wurtzite AlN, substitutional chromium on the aluminum site (CrAl), +1 charge state, spin-1, near-C_3v symmetry by PBEsol on HSE06 geometries -> net spin on all the Al atoms 0.09 electrons, net spin on all the Cr atoms 1.85 electrons, net spin on all the N atoms 0.06 electrons
alpha-Al₂O₃ (space group R-3c), complex of substitutional lanthanum on the aluminum site and substitutional fluorine on the oxygen site (LaAl–FO), 0 charge state, S = 1/2, symmetry close to C1 by DD-PBE0 on HSE06 geometries (remark: this charge is never the stable one) -> net spin on all the Al atoms 0.42 electrons, net spin on all the F atoms 0.13 electrons, net spin on all the La atoms 0.19 electrons, net spin on all the O atoms 0.27 electrons